DFT results

- InGaAlP3 (space group Cm), at 1 GPa: PBE static εr 12.4